First-principles data

Q: What does DFT (PBE) give for the (010) face of V3Ga (vanadium-gallium) [Cmmm, no. 65] (4.2 Å film)?
A: The average nearest-neighbor distance is 2.430 Å, the extent of the slab's atomic coordinates along the surface normal is 2.357 Å and the shortest interatomic contact is 2.352 Å.

Task: estimate the DFT (r2SCAN) result for CsNiCl3 (cesium nickel chloride) [P63/mmc, no. 194].
Answer: formation energy per atom -1.62 eV/atom

Q: What does MACE-MPA-0 (machine-learned potential) give for the Mn2NiAg (110) surface [P4/mmm, no. 123] (8.1 Å film)?
A: The γ_surf is 1.38 J m⁻².

Task: estimate the DFT (PBEsol) result for the CoCu3 (001) surface [Cmcm, no. 63] (7.0 Å film).
Answer: total magnetic moment per atom 0.40 μ_B/atom